First-principles data

Crystal & Symmetry & System & Method & Remark & Result \\
\hline
Ti₄Ta₄CrMo & P1̄, No. 2 & - & LDA & - & near-Fermi-level density of states (DOS, window half-width ≈ 0.2 eV) 1.280 states/eV per atom \\
Ca₃Ag₂Cu & Cmmm, No. 65 & - & LAK & - & near-Fermi-level density of states (DOS, window half-width ≈ 0.2 eV) 0.706 states/eV per atom \\
GeMo2SiSb2 & P-4m2 & - & HSE06 & - & near-Fermi-level density of states (DOS, window half-width ≈ 0.2 eV) 0.552 states/eV per atom \\
ScTaB2 & Amm2 & - & r2SCAN+D3(BJ) & - & near-Fermi-level density of states (DOS, window half-width ≈ 0.2 eV) 0.374 states/eV per atom; ⟨vF⟩ 4.900 10⁵ m/s; Drude plasma energy ħω_p averaged over directions 4.656 eV; ρ0λ averaged over transport directions 12.31 10⁻¹⁶ Ω m² \\
TiRh₂ & Cmmm, No. 65 & (001) biaxial strain, ε = +0.5% & LDA (VWN) & - & near-Fermi-level density of states (DOS, window half-width ≈ 0.2 eV) 0.710 states/eV per atom \\
AlB₄N₄P & R3m, No. 160 & [112̄0], [11̄00] shear strain component = +3.6% & rVV10 & - & near-Fermi-level density of states (DOS, window half-width ≈ 0.2 eV) 0.027 states/eV per atom \\
hexagonal ZrO & P6̄2m, No. 189 & - & r2SCAN+SOC & - & near-Fermi-level density of states (DOS, window half-width ≈ 0.2 eV) 0.029 states/eV per atom \\
ZnMgPtSb & F4̄3m, No. 216 & lattice parameters set to LiMgPtSb values & PBEsol & - & near-Fermi-level density of states (DOS, window half-width ≈ 0.2 eV) 0.447 states/eV per atom; ⟨vF⟩ 7.592 10⁵ m/s \\
LiRh₂In & Fm3̄m, No. 225 & - & HSE06 & - & near-Fermi-level density of states (DOS, window half-width ≈ 0.2 eV) 0.439 states/eV per atom; ⟨vF⟩ 8.109 10⁵ m/s \\
NbTe₂ & R3m, No. 160 & - & optPBE-vdW & - & near-Fermi-level density of states (DOS, window half-width ≈ 0.2 eV) 1.030 states/eV per atom; ⟨vF⟩ 2.346 10⁵ m/s \\
Sn₅SSe₃Te & R3m, No. 160 & lattice parameters set to Ge₅SSe₃Te values & LDA & doubtful: it relaxed to a cell whose proportions differ from the given one's by over 8% & near-Fermi-level density of states (DOS, window half-width ≈ 0.2 eV) 0.089 states/eV per atom \\
Heusler TaNi₂Al & - & - & r2SCAN & - & near-Fermi-level density of states (DOS, window half-width ≈ 0.2 eV) 0.551 states/eV per atom; ⟨vF⟩ 3.737 10⁵ m/s; Drude plasma energy ħω_p averaged over directions 4.199 eV; ρ0λ averaged over transport directions 12.01 10⁻¹⁶ Ω m² \\
ZnPd₃ & I4/mmm, No. 139 & - & r2SCAN+SOC & - & near-Fermi-level density of states (DOS, window half-width ≈ 0.2 eV) 0.695 states/eV per atom; ⟨vF⟩ 2.934 10⁵ m/s \\
PdPtGe & P4/nmm, No. 129 & - & MS-PBEl & - & near-Fermi-level density of states (DOS, window half-width ≈ 0.2 eV) 0.153 states/eV per atom \\
Ca₃CuAl₃Ge₂ & P6̄2m, No. 189 & - & HSE06 & - & near-Fermi-level density of states (DOS, window half-width ≈ 0.2 eV) 0.172 states/eV per atom \\
Ta4CuGa & I422 & - & r2SCAN & - & near-Fermi-level density of states (DOS, window half-width ≈ 0.2 eV) 0.582 states/eV per atom; Drude plasma energy ħω_p averaged over directions 2.965 eV; unscreened plasma energy in the basal plane 2.567 eV; Drude plasma energy ħω_p along the c axis 3.633 eV; ρ0λ averaged over transport directions 19.25 10⁻¹⁶ Ω m²; resistivity–mean free path product in the basal plane 25.58 10⁻¹⁶ Ω m² \\
Cu₅Ga & Cmmm, No. 65 & under biaxial strain of +2% in the (001) plane, other dimensions fixed & r2SCAN+D3(BJ)-ATM & - & near-Fermi-level density of states (DOS, window half-width ≈ 0.2 eV) 0.310 states/eV per atom; ΔE vs. the undeformed cell 9.411 meV/atom; half-trace of the in-plane stress tensor (compression negative) 6.043 GPa \\
Sc₂PdAl₆ & P3̄m1, No. 164 & - & HISS & - & near-Fermi-level density of states (DOS, window half-width ≈ 0.2 eV) 0.370 states/eV per atom \\
AlIn3Se4 & Pm-3m & on the lattice of AlIn3Te4 & r2SCAN & - & near-Fermi-level density of states (DOS, window half-width ≈ 0.2 eV) 0.548 states/eV per atom \\
NbS & P6̄m2, No. 187 & (101̄0) biaxial strain, ε = -2% & HSE06 & - & near-Fermi-level density of states (DOS, window half-width ≈ 0.2 eV) 0.481 states/eV per atom; ⟨vF⟩ 6.981 10⁵ m/s; ΔE vs. the undeformed cell 13.91 meV/atom; half-trace of the in-plane stress tensor (compression negative) -8.190 GPa \\
MgTiIrZn & F-43m & - & PBEsol & - & near-Fermi-level density of states (DOS, window half-width ≈ 0.2 eV) 0.766 states/eV per atom; ⟨vF⟩ 3.126 10⁵ m/s; Voigt–Reuss–Hill shear modulus 50.64 GPa; VRH Young's modulus 136.3 GPa; elastic stiffness c11 179.8 GPa; elastic stiffness c12 130.7 GPa \\
TaPd & P4/nmm, No. 129 & +1.6% uniaxial deformation along [100] & PBEsol & - & near-Fermi-level density of states (DOS, window half-width ≈ 0.2 eV) 0.561 states/eV per atom; ⟨vF⟩ 4.393 10⁵ m/s; ΔE vs. the undeformed cell 1.453 meV/atom; axial stress under uniaxial loading (tensile positive) 1.619 GPa \\
Cr₂MoVN₄ & P3m1, No. 156 & under biaxial strain of +2.4% in the (0001) plane, other dimensions fixed & r2SCAN+rVV10 & - & near-Fermi-level density of states (DOS, window half-width ≈ 0.2 eV) 0.550 states/eV per atom; ΔE vs. the undeformed cell 24.12 meV/atom; half-trace of the in-plane stress tensor (compression negative) 17.65 GPa \\
LaAuGa₆ & P4/mmm, No. 123 & - & HSE06 & - & near-Fermi-level density of states (DOS, window half-width ≈ 0.2 eV) 0.189 states/eV per atom \\
CaAg5In & I-4m2 & - & BEEF-vdW & - & near-Fermi-level density of states (DOS, window half-width ≈ 0.2 eV) 0.378 states/eV per atom \\
Cs₂WOCl₅ & I4mm, No. 107 & - & HSE06 & - & near-Fermi-level density of states (DOS, window half-width ≈ 0.2 eV) 0.486 states/eV per atom \\
Sr₂CaAl & P4mm, No. 99 & - & OFR2 & - & near-Fermi-level density of states (DOS, window half-width ≈ 0.2 eV) 0.930 states/eV per atom; ⟨vF⟩ 3.651 10⁵ m/s \\
TiCu₃Al₄ & P4/mmm, No. 123 & lattice parameters set to TiCu₃Zn₄ values & rVV10 & - & near-Fermi-level density of states (DOS, window half-width ≈ 0.2 eV) 0.568 states/eV per atom \\
Ba₂Sb & Fm3̄m, No. 225 & - & LDA & - & near-Fermi-level density of states (DOS, window half-width ≈ 0.2 eV) 0.969 states/eV per atom; ⟨vF⟩ 3.027 10⁵ m/s; Voigt–Reuss–Hill shear modulus 7.88 GPa; VRH Young's modulus 21.67 GPa; elastic stiffness c11 45.88 GPa; elastic stiffness c12 20.54 GPa \\
AgGeP₂ & I4̄2d, No. 122 & - & WC & - & near-Fermi-level density of states (DOS, window half-width ≈ 0.2 eV) 0.520 states/eV per atom \\
IrIn2 & C2/m & +4.5% biaxial strain in the (001) plane & vdW-DF2 & - & near-Fermi-level density of states (DOS, window half-width ≈ 0.2 eV) 0.433 states/eV per atom; ΔE vs. the undeformed cell 14.70 meV/atom; half-trace of the in-plane stress tensor (compression negative) 2.175 GPa \\
CaHfPt₂ & P4/mmm, No. 123 & lattice parameters set to CaHfNi₂ values & WC & - & near-Fermi-level density of states (DOS, window half-width ≈ 0.2 eV) 0.490 states/eV per atom; ⟨vF⟩ 6.409 10⁵ m/s \\